Simulation summary

We ran B2GP-PLYP-D3(BJ)//ωB97X-D3(BJ) on the gas-phase ion-pair dissociation e⁻ + TeOCl → TeO⁺ + Cl⁻ + e⁻ (remark: not checked against measurements) and found that its 0 K thermochemical limit for the reaction is 8.04 eV.